Computed values

With vdW-DF-cx, we obtain for LaCuAl intermetallic [P-62m] (remark: doubtful: it includes the strain energy of another functional's geometry) a formation energy of -0.34 eV per atom.